Calculated properties

orthorhombic RaVSeS2 [No. 38]; HSE06 hybrid DFT; theoretical band gap: 0.00 eV
triclinic LiAl(IO3)4 [No. 2]; HSE06 hybrid DFT; theoretical band gap: 4.91 eV
monoclinic NaZn(BH4)3 [No. 14]; HSE06 hybrid DFT; theoretical band gap: 7.09 eV
Ba2Mn(HPO4)2(H2PO4)2 [P21/c]; HSE06 hybrid DFT; theoretical band gap: 5.90 eV
triclinic Rb3H2I3 [No. 2]; HSE06 hybrid DFT; theoretical band gap: 4.83 eV
orthorhombic FeSc2PuO8 [No. 65]; HSE06 hybrid DFT; theoretical band gap: 2.52 eV
orthorhombic ZnMn2F6 [No. 58]; r2SCAN+U; theoretical band gap: 3.60 eV
rhombohedral AuIrTe2 [No. 166]; HSE06 hybrid DFT; theoretical band gap: 0.73 eV
monoclinic Ba6TeS5 [No. 12]; HSE06 hybrid DFT; theoretical band gap: 2.78 eV
MoTeSe [R3m]; HSE06 hybrid DFT; theoretical band gap: 1.17 eV
orthorhombic RhSbS [No. 31]; HSE06 hybrid DFT; theoretical band gap: 0.57 eV
monoclinic Sr2IrNbO6 [No. 12]; GW (G₀W₀@r2SCAN); theoretical band gap: 2.69 eV
Ba4TiAs4 [P42/nmc]; HSE06 hybrid DFT; theoretical band gap: 1.23 eV
SrPdF4 [I4/mcm]; HSE06 hybrid DFT; theoretical band gap: 3.61 eV
orthorhombic K4Sn3Se8 [No. 68]; HSE06 hybrid DFT; theoretical band gap: 2.42 eV
CeYBiO2 [I4mm]; HSE06 hybrid DFT; theoretical band gap: 0.00 eV
orthorhombic LaMgPtAl [No. 38]; r2SCAN meta-GGA; theoretical band gap: 0.00 eV
monoclinic Sr3P14 [No. 14]; HSE06 hybrid DFT; theoretical band gap: 2.54 eV
monoclinic Rb2Nb3O5Cl7 [No. 15]; HSE06 hybrid DFT; theoretical band gap: 3.71 eV
rhombohedral Na3AsO3S [No. 161]; HSE06 hybrid DFT; theoretical band gap: 4.75 eV
Eu3Sc2O7 [Cmc21]; HSE06 hybrid DFT; theoretical band gap: 0.00 eV
Cs5Pt2At [I4/mcm]; r2SCAN meta-GGA; theoretical band gap: 1.28 eV
La4Cu6MgS10 [P-1]; HSE06 hybrid DFT; theoretical band gap: 2.51 eV
Rb2UIBr5 [Cm]; r2SCAN+U; theoretical band gap: 1.67 eV